We ran WC on orthorhombic BaCaZnAg (space group Amm2) (remark: doubtful: it includes the strain energy of another functional's geometry) and found that its E$_{f}$ is -0.21 eV per atom.
We ran r²SCAN+D3(BJ)-ATM on orthorhombic KNa$_{2}$SbS$_{2}$Se$_{2}$ (space group Fmm2) and found that its E$_{f}$ is -1.02 eV per atom.
When Sc2MgZn (space group P4/mmm) is calculated with GGA-PBEsol, the E$_{f}$ is -0.20 eV per atom.
We ran PET-OMat-S (machine-learned potential) on Cd2Pb2SeTe3 (space group P3m1) and found that its E$_{f}$ is -0.39 eV per atom.
We ran GGA-PBEsol on LaPtSbO6 (space group P312) and found that its E$_{f}$ is -1.89 eV per atom.
When α-SnSe (space group Pnma) is calculated with LDA, the E$_{f}$ is -0.43 eV per atom. When it is measured, the formation enthalpy is -21.7 kcal/mol, or -0.471 eV/atom (298 K, hot-zone calorimetry).
When hexagonal ZrAuZn (space group P6$_{3}$/mmc) is calculated with PET-OMat-S (machine-learned potential), the E$_{f}$ is -0.52 eV per atom.
We ran r²SCAN on cubic In$_{2}$MnZnF$_{6}$ (space group Fm$\bar{3}$m) and found that its E$_{f}$ is -2.33 eV per atom.
We ran BEEF-vdW on cubic PdAg (space group Fd$\bar{3}$m) and found that its E$_{f}$ is -0.07 eV per atom.
When orthorhombic Zr$_{3}$Ir$_{2}$NiZnAl$_{2}$ (space group Amm2) is calculated with MACE-MPA-0 (machine-learned potential), the E$_{f}$ is -0.77 eV per atom.
We ran PET-OMAD-S (machine-learned potential) on monoclinic Cd$_{4}$Hg$_{2}$S$_{3}$Te$_{3}$ (space group Cm) and found that its E$_{f}$ is -0.34 eV per atom.
We ran WC on LaPtCu4 (space group F-43m) and found that its E$_{f}$ is -0.31 eV per atom.
We ran optB88-vdW on monoclinic MgSiO$_{3}$ (space group C2/m) and found that its E$_{f}$ is -3.01 eV per atom. As measured, MgSiO3 (I) has a formation enthalpy of -1548.9 kJ/mol (298.15 K, HF solution calorimetry).
We ran HSE on tetragonal Sc$_{2}$HfGa (space group P4/mmm) and found that its E$_{f}$ is -0.32 eV per atom.
When orthorhombic ordered Al$_{0.6}$Ga$_{0.4}$As (space group Imm2) is calculated with PBEsol+D3(BJ), the E$_{f}$ is -0.32 eV per atom.
When monoclinic LiTcCl$_{6}$ (space group C2/m) is calculated with r²SCAN+rVV10, the E$_{f}$ is -1.09 eV per atom.